With HSE06, we obtain for Ge on Zr's site next to a vacancy of O in monoclinic ZrO2 in P21/c (charge +1, spin 1/2, on the O site with 3 Zr at a mean 2.09 Å, about C1 symmetry, nucleus: Zr with 7 O at 2.06 to 2.28 Å, 3.72 Å from the atom with the most spin) (remark: this charge is never the stable one) a quadrupolar coupling constant of ⁹¹Zr of -20.8 MHz, an EFG asymmetry (Vxx − Vyy)/Vzz of 0.30, a spin-up minus spin-down electron count in the atom's Voronoi cell of 0.004 electrons, a local s-channel spin population (PAW-sphere projection) of 0.001 electrons and an integrated d spin density inside the atomic PAW sphere of 0.003 electrons.